First-principles data

r2SCAN on HSE06 geometries gives F on O's site next to Si on Hf's site in monoclinic HfO2 (P21/c) (charge 0, spin 1/2, on the O site with 3 Hf at a mean 2.08 Å, about C1 symmetry, nucleus: O with 1 Si at 1.68 Å and 2 Hf at 2.10 to 2.18 Å, 1.68 Å from the atom with the most spin) a quadrupole coupling eQVzz/h of ¹⁷O of -2.97 MHz and a net spin on the atom (in its Voronoi cell) of 0.047 electrons. r2SCAN on HSE06 geometries gives the V_O–Sr_Hf pair in ordered Hf0.5Zr0.5O2 (Pc, no. 7) (polar orthorhombic phase, Hf and Zr in alternate (001) planes, charge -1, spin 1/2, on the O site with 2 Hf and 1 Zr at a mean 2.11 Å, about C1 symmetry, nucleus: O with 2 Hf at 2.12 to 2.24 Å and 2 Zr at 2.15 to 2.21 Å, 2.21 Å from the atom with the most spin) a quadrupole coupling eQVzz/h of ¹⁷O of -1.24 MHz and a net spin on the atom (in its Voronoi cell) of 0.012 electrons. r2SCAN on HSE06 geometries predicts that the H_i–F_O pair in zircon-type hafnium silicate (charge -1, spin 1/2, about C1 symmetry, nucleus: O with 1 Si at 1.67 Å and 2 Hf at 2.09 to 2.14 Å, 4.73 Å from the atom with the most spin) (remark: this charge is never the stable one) has a quadrupole coupling eQVzz/h of ¹⁷O of 2.38 MHz and a net spin on the atom (in its Voronoi cell) of 0.006 electrons. r2SCAN on HSE06 geometries predicts that the H_i–H_i pair in θ-alumina (C2/m, no. 12) (charge +1, spin 1/2, about C1 symmetry, nucleus: O with 1 H at 1.55 Å and 3 Al at 1.78 to 1.93 Å, 1.55 Å from the atom with the most spin) (remark: this charge is never the stable one) has a quadrupole coupling eQVzz/h of ¹⁷O of -0.67 MHz and a net spin on the atom (in its Voronoi cell) of 0.183 electrons.